Simulation summary

With rev-vdW-DF2, we obtain for free-standing GaS monolayer with S at the Ga site (remark: such values missed their lab check) a (0/1+) thermodynamic transition level above the valence band edge of 0.25 eV, a (0/1+) thermodynamic transition level below the conduction band edge of 2.18 eV, an ε(+1/0) vs. vacuum of -6.20 eV, a (1−/0) thermodynamic transition level above the valence band edge of 0.82 eV, a (1−/0) thermodynamic transition level below the conduction band edge of 1.61 eV and an ε(0/-1) vs. vacuum of -5.63 eV.